| Crystal | Symmetry | System | Method | Remark | Result | experiment |
|---|---|---|---|---|---|---|
| stishovite (silicon(IV) oxide) | - | (100)-oriented surface, thickness t = 12.7 Å | r²SCAN | - | electron affinity 3.35 eV | SiO2 (phase not stated): electron affinity 0.9 eV |
| ReSSe | No. 164 | freestanding sheet, number of layers: 1 | PBEsol | doubtful: it includes the strain energy of another functional's geometry | energy of formation -0.23 eV per atom | - |